Computed values

C adatom overlayer on Rh(100), 1.16 nm² cell by r²SCAN+rVV10//rev-vdW-DF2 -> ΔE_f per adsorbate at 0.9 nm^-2 vs. CH₄(g) and H₂(g), mean 0.63 eV, ΔE_f per adsorbate at 3.4 nm^-2 vs. CH₄(g) and H₂(g), mean 0.69 eV, ΔE_f per adsorbate at 5.2 nm^-2 vs. CH₄(g) and H₂(g), mean 0.85 eV, ΔE_f per adsorbate at 6.9 nm^-2 vs. CH₄(g) and H₂(g), mean 0.94 eV, ΔE_f per adsorbate at 8.6 nm^-2 vs. CH₄(g) and H₂(g), mean 1.14 eV, ΔE_f per adsorbate at 10.3 nm^-2 vs. CH₄(g) and H₂(g), mean 1.26 eV
Al-terminated NiAl(100) with an adlayer of OH, 1.0 nm² cell by RPBE//rev-vdW-DF2 (remark: not checked against measurements; the surface itself rearranges; at best metastable in rev-vdW-DF2) -> ΔE_f per adsorbate at 18.1 nm^-2 vs. H₂O(g) and H₂(g), mean -0.71 eV
adlayer of Cp on Al-terminated D023-ZrAl3(110), 2.45 nm² cell by optB88-vdW//rev-vdW-DF2 (remark: not checked against measurements) -> ΔE_f per adsorbate at 0.4 nm^-2 vs. CH₄(g) and H₂(g), mean 4.83 eV, ΔE_f per adsorbate at 0.8 nm^-2 vs. CH₄(g) and H₂(g), mean 4.83 eV, ΔE_f per adsorbate at 2.0 nm^-2 vs. CH₄(g) and H₂(g), mean 4.85 eV, ΔE_f per adsorbate at 2.4 nm^-2 vs. CH₄(g) and H₂(g), mean 4.89 eV, ΔE_f per adsorbate at 2.9 nm^-2 vs. CH₄(g) and H₂(g), mean 4.94 eV, ΔE_f per adsorbate at 3.3 nm^-2 vs. CH₄(g) and H₂(g), mean 5.06 eV
Ni₂Al₃(101̄1)-Al surface carrying an atomic H adlayer, 1.21 nm² cell by optB88-vdW//rev-vdW-DF2 (remark: not checked against measurements; the surface itself rearranges) -> average formation energy per adsorbate at a coverage of 14.9 nm⁻², relative to gas-phase H₂ -0.15 eV, average formation energy per adsorbate at a coverage of 16.5 nm⁻², relative to gas-phase H₂ -0.13 eV, average formation energy per adsorbate at a coverage of 20.7 nm⁻², relative to gas-phase H₂ -0.08 eV
adlayer of atomic Cu on Al/Cu-terminated θ-CuAl2(101), 1.41 nm² cell by optB88-vdW//rev-vdW-DF2 (remark: not checked against measurements; lies above a mixture of thinner and denser layers in rev-vdW-DF2) -> E_form per adsorbate (mean, 2.1 nm⁻², μ_Cu = bulk Cu) -0.04 eV
adlayer of Me-amd on Al/Ru-terminated RuAl(110), 1.01 nm² cell, Me-amd: N,N'-dimethylacetamidinate by optB88-vdW//rev-vdW-DF2 (remark: not checked against measurements; the surface itself rearranges; at best metastable in rev-vdW-DF2; a forced packing, past saturation) -> mean formation energy per adsorbate at 4.9 per nm², referenced to CH₄(g), NH₃(g) and H₂(g) 4.48 eV